DFT results

According to GGA-PBEsol, Ir6CoGa5 (Immm) has a bulk modulus of 252 GPa.

At the MACE-MPA-0 (machine-learned potential) level, LaYO2Te (I4mm) shows a bulk modulus of 86 GPa.

According to GGA-PBEsol, Y5PtS4 (I4/mmm) has a bulk modulus of 96 GPa.

According to GGA-PBEsol, Cu2CdGeSTe3 (Cm) has a bulk modulus of 58 GPa.

At the GGA-PBEsol level, La4Ir2Rh (C2/m) shows a bulk modulus of 64 GPa.

At the PET-MAD-S 1.6 (machine-learned potential) level, Pt4CuAg3Bi8 (P-3m1) shows a bulk modulus of 72 GPa.

According to SevenNet-l3i5+D3(BJ) (machine-learned potential), Ag2HgSnS3Te (Cm) has a bulk modulus of 39 GPa.

At the PBEsol+D3 level, Ca6SO2Cl6 (P-31m) shows a bulk modulus of 37 GPa.

According to PET-OMAD-S (machine-learned potential), Hg2AlGa3Se4Te4 (C2) has a bulk modulus of 32 GPa.

According to GGA-PBEsol, Ti4TaN4 (I4/m) has a bulk modulus of 271 GPa.

According to MACE-MPA-0 (machine-learned potential), SrAgZnSi2 (I-4m2) has a bulk modulus of 62 GPa.

According to SevenNet-0 (machine-learned potential), Cr3CN (Cmcm) has a bulk modulus of 302 GPa.

At the PET-OMAD-S (machine-learned potential) level, LuScPd2 (Immm) shows a bulk modulus of 107 GPa.

According to PET-OMAD-S+D3(BJ) (machine-learned potential), BeCd4S5 (I-4) has a bulk modulus of 70 GPa.

According to MACE-MPA-0 (machine-learned potential), Sr2Ca2MgZn3 (Fmmm) has a bulk modulus of 24 GPa.

At the MACE-MPA-0 (machine-learned potential) level, Co6Fe3AlIn2 (Immm) shows a bulk modulus of 184 GPa.